Simulation summary

a cubic Ge(111)/monoclinic Y$_2$SiO$_5$(10$\bar{1}$) stack was studied in r2SCAN+rVV10, where its work of separation equals 1.05 J/m², its shortest distance across equals 1.89 Å and its interface dipole equals 1.12 eV.

a cubic Au(111)/tetragonal KAgO(101) stack was studied in r2SCAN+rVV10, where its shortest distance across equals 2.32 Å and its interface dipole equals 3.04 eV.

C2/m TaAs2(20-1) on Fm-3m PaN(100) was studied in r2SCAN+rVV10, where its work of separation equals 2.76 J/m², its shortest distance across equals 2.99 Å and its contact potential equals 2.36 eV.

Within r2SCAN+rVV10, a cubic YB$_6$(110)/cubic Bi$_4$Si$_3$O$_{12}$(110) stack (remark: this method failed a lab check: work of separation) is found to have a work of separation of 1.59 J/m².

Within r2SCAN+rVV10 with HSE06 band edges, tetragonal TaTe$_4$(110) on a tetragonal Ca$_2$ZnN$_2$(110) substrate (remark: this method failed a lab check: a barrier's change between two metals on one substrate) is found to have an electron barrier of 0.710 eV and a hole barrier of 0.889 eV.

Within DFT (r2SCAN), Zn$_2$SiO$_4$ [I$\bar{4}$2d] is found to have a calculated band gap of 3.40 eV. In the lab, Zn2SiO4 (willemite, R-3) shows a band gap of 5.4 eV.

a hexagonal Zr$_2$InN(0001)/cubic ZnSe(110) stack was studied in r2SCAN+rVV10 (remark: this method failed a lab check: work of separation), where its work of separation equals 2.57 J/m².

Within r2SCAN+rVV10, a cubic VN(100)/hexagonal Mg(10$\bar{1}$1) stack is found to have a work of separation of 1.46 J/m², a shortest distance across of 2.12 Å and a contact potential of -0.154 eV.

hexagonal BN(0001)/monoclinic In$_2$Si$_2$O$_7$(110) was studied in r2SCAN+rVV10 with HSE06 band edges, where its valence offset (film less substrate) equals 1.50 eV and its conduction offset (film less substrate) equals 2.24 eV.

a vertical GaSe/ZnPS$_3$ heterostructure of monolayers was studied in r2SCAN+rVV10 with HSE06 band edges (remark: this method failed a lab check: barrier for holes), where its hole barrier from the lower sheet into the upper equals -0.443 eV.

Within DFT (r2SCAN), Cu on ZnS(001) is found to have an interface energy of 1.05 J/m².

a cubic Al(100)/tetragonal Cu$_2$ZnSiTe$_4$(001) stack was studied in r2SCAN+rVV10 (remark: this method failed a lab check: work of separation), where its work of separation equals 0.953 J/m².

Within r2SCAN+rVV10, C2/m Al2O3(100) with a R-3m LiCoO2(10-14) overlayer is found to have a work of separation of 2.44 J/m², a shortest distance across of 1.89 Å and an interface dipole of -0.476 eV.

P63/mmc Co(0001) on P63/mmc SrAgP(0001) was studied in r2SCAN+rVV10 (remark: this method failed a lab check: work of separation), where its work of separation equals 2.18 J/m².

Al$_{0.875}$Ga$_{0.125}$As$_{0.9375}$Sb$_{0.0625}$/GaAs grown on Al$_{0.3125}$Ga$_{0.6875}$As(001) was studied in HSE06 with spin–orbit coupling, where its electron barrier from the first layer into the second equals -0.139 eV, its hole barrier from the first layer into the second equals -0.354 eV, its calculated first layer's gap equals 1.79 eV and its calculated second layer's gap equals 1.29 eV.

an orthorhombic CsS(101)/cubic Sc$_4$C$_3$(110) stack was studied in r2SCAN+rVV10, where its shortest distance across equals 2.43 Å.

Within r2SCAN+rVV10 with HSE06 band edges, rhombohedral Sr$_2$NI(0001)/tetragonal MgGeAs$_2$(110) is found to have a valence offset (film less substrate) of -0.939 eV and a conduction offset (film less substrate) of 0.347 eV.

Zr$_5$Si$_3$ on top of InAlAs$_2$(001) was studied in r2SCAN with HSE06 band edges (remark: this method failed a lab check: a barrier's change between two contacts on one III–V crystal; this method failed a lab check: a barrier's change between two nitrides or other such compounds on Si or Ge), where its electron barrier equals 0.487 eV and its hole barrier equals 0.873 eV.

Within r2SCAN+rVV10, a rhombohedral Ti$_2$O$_3$(01$\bar{1}$2)/hexagonal SrAg$_5$(11$\bar{2}$1) stack is found to have a work of separation of 1.32 J/m², a shortest distance across of 2.53 Å and a contact potential of -0.765 eV.

Within r2SCAN+rVV10, Pnma PdSi(011) on Fm-3m ScSb(100) is found to have a work of separation of 1.31 J/m², a shortest distance across of 2.62 Å and a contact potential of 0.519 eV.

Within DFT (r2SCAN), Fe$_3$Pd$_4$ intermetallic [I4/mmm] is found to have a shear modulus of 68 GPa and a Young's modulus of 181 GPa.

Within r2SCAN+rVV10, an orthorhombic Bi$_2$Al$_4$O$_9$(100)/tetragonal SnO$_2$(100) stack, coincidence cell 2 is found to have a work of separation of 0.290 J/m², a shortest distance across of 2.72 Å and an interface dipole of -1.25 eV.

a cubic Ag(110)/monoclinic TaAs$_2$(20$\bar{1}$) stack, coincidence cell 2 was studied in r2SCAN+rVV10, where its work of separation equals 1.81 J/m², its shortest distance across equals 2.49 Å and its contact potential equals -0.896 eV.

a cubic Cu(100)/tetragonal BaSrTi$_2$O$_6$(110) [perovskite (100)] stack was studied in r2SCAN+rVV10 (remark: this method failed a lab check: work of separation), where its work of separation equals 1.36 J/m².

WSTe on WS2 was studied in r2SCAN+rVV10 with HSE06 band edges, where its electron barrier from the lower sheet into the upper equals 0.777 eV.

Within r2SCAN+rVV10 with HSE06 band edges, cubic Cu$_3$NbSe$_4$(110)/tetragonal CuInSe$_2$(110) is found to have a valence offset (film less substrate) of 0.0539 eV and a conduction offset (film less substrate) of 1.46 eV.

In$_{0.6875}$Ga$_{0.3125}$P/AlP$_{0.375}$Sb$_{0.625}$ grown on InP(110) was studied in HSE06 with spin–orbit coupling, where its electron barrier from the first layer into the second equals 0.490 eV, its hole barrier from the first layer into the second equals -0.345 eV, its calculated first layer's gap equals 1.23 eV and its calculated second layer's gap equals 1.37 eV.

ZrO$_2$ with a Mg overlayer was studied in r2SCAN with HSE06 band edges (remark: a learned potential made the glass; doubtful), where its hole barrier equals 4.41 eV.

Within r2SCAN+rVV10 with HSE06 band edges, orthorhombic Ge$_2$ON$_2$(100)/rhombohedral InF$_3$(01$\bar{1}$2) is found to have a valence offset (film less substrate) of 2.87 eV and a conduction offset (film less substrate) of 0.887 eV.

I4/mmm MoSi2(101) on Pnma LaAsTe(001) was studied in r2SCAN+rVV10, where its shortest distance across equals 2.54 Å and its interface dipole equals 1.38 eV.

Within DFT (PBEsol), MnNi$_5$ intermetallic [Cmmm] (compare: mixture) is found to have a volume in PBEsol of 10.65 Å³ per atom, a formation energy in PBEsol of -0.039 eV per atom and a largest moment on an atom in PBEsol of 2.96 μB.

Within r2SCAN+rVV10, P6422 TaSi2(10-10) on I4/mmm TaNi2(001) is found to have a work of separation of 4.62 J/m², a shortest distance across of 2.07 Å and a contact potential of -0.575 eV.